DFT results

crystal; space group; system; method; result
Ruddlesden–Popper Sr3Ti2O7; -; -; r²SCAN; "crystal density 5.05 g/cc; ΔE vs. competing phases -2 meV atom⁻¹; cohesive energy per atom 6.27 eV per atom"
Ti2V3C4; C2/m; (31-2) face; r²SCAN; workfunction 4.0 eV